Simulation summary

HSE06+BSE run on PbTa2O2F8 (space group P-1), same cell size and shape as PbV2O2F8 finished: electron–hole binding energy of the lowest direct excitonic state = 2.397 eV, refractive index at 589 nm including excitonic effects = 1.845